r2SCAN gives F4HgRb2 (I4/mmm, #139) (at p = 1 GPa) an electron effective mass of 0.62 electron masses. PBEsol gives GeLi2S3 (Cc, #9) (remark: doubtful) an electron effective mass of 1.14 electron masses. PBEsol gives AgCl2Na (R-3m, #166) an electron effective mass of 0.34 electron masses. PBEsol gives GaIn3O6 (R3, #146) (biaxially strained by +1% in the (0001) plane) an electron effective mass of 0.15 electron masses. PBEsol predicts that MgO4SnZn (Imma, #74) ((001) in-plane biaxial strain of +3%, no out-of-plane cell relaxation) has an electron effective mass of 0.26 electron masses. PBE gives AlGaInP3 (Cm, #8) (at p = 2 GPa) an electron effective mass of 0.36 electron masses. PBEsol+D3 predicts that wurtzite MgO (P63mc) (+1.8% shear strain between [1-100] and [0001]) has an electron effective mass of 0.32 electron masses. PBE gives Ca2ZrTiO6 (P4mm) an electron effective mass of 0.78 electron masses. LDA gives HfMgO3 (Cmce, #64) an electron effective mass of 0.54 electron masses. r2SCAN gives GeSi5 (Imm2, #44) (shear strain of +3.6% between the [100] and [001] directions) an electron effective mass of 0.28 electron masses. LDA gives pyrite-type MgTe2 (biaxially strained by +3% in the (111) plane) (remark: doubtful) an electron effective mass of 0.44 electron masses. SCAN gives a sheet of BiS3Sb (ε_biax = +3% in plane) an electron effective mass of 0.15 electron masses. PBE gives BaSrZr2O6 (P4/mmm) an electron effective mass of 0.46 electron masses. LDA gives BiLiO3 (R3c, #161) an electron effective mass of 0.50 electron masses. PBEsol gives LaLuO6ScY (R3, #146) an electron effective mass of 0.58 electron masses. LDA gives a sheet of Hf2S2SeTe (ε_biax = +1% in plane) an electron effective mass of 0.41 electron masses. PBE gives Li2NbO6Ta (P4/mmm, #123) an electron effective mass of 0.40 electron masses. r2SCAN gives cubic Br3CaCs an electron effective mass of 0.35 electron masses. GLLB-SC predicts that Zr2GeSiO8 (I-4) (+2% biaxial strain in the (100) plane) has an electron effective mass of 1.41 electron masses. r²SCAN+rVV10 gives HfO6SnSr2 (P4/mcc, #124) an electron effective mass of 0.46 electron masses. r2SCAN gives AlBBaF2O3 (P-62c, #190) an electron effective mass of 0.46 electron masses. r²SCAN+rVV10 gives MgZnSi2As4 (I-4) an electron effective mass of 0.36 electron masses. PBE predicts that Cd3MgS6Zn2 (P3m1, #156) has an electron effective mass of 0.16 electron masses. AM05 predicts that La2MnO6Sn (C2/m, #12) has an electron effective mass of 0.53 electron masses. When unstrained GaP (F-43m) is measured, the electron mass is 0.254 m_e. PW91 predicts that hexagonal GaP (+0.8% axial strain in the [11-20] direction) has an electron effective mass of 0.18 electron masses. r2SCAN gives TaN (I41md) (-2% biaxial strain in the (001) plane) an electron effective mass of 0.42 electron masses. PW91 predicts that Ba2O6TiZr (P4/mmm, #123) (at p = 2 GPa) (remark: doubtful) has an electron effective mass of 0.71 electron masses. rSCAN gives a sheet of SSeZr (ε_biax = +1% in plane) an electron effective mass of 0.52 electron masses. PBEsol gives Al2O6ScY (P2_1/c, #14) an electron effective mass of 0.47 electron masses. SCAN predicts that SiGe5N8 (Pm) (+1.5% biaxial strain in the (001) plane) has an electron effective mass of 0.28 electron masses. PBEsol gives Pb6SSe2Te3 (C2/m, #12) (biaxially strained by +1.2% in the (001) plane) an electron effective mass of 0.12 electron masses. rVV10 gives FeP2S6V (C2, #5) (remark: doubtful) an electron effective mass of 2.87 electron masses.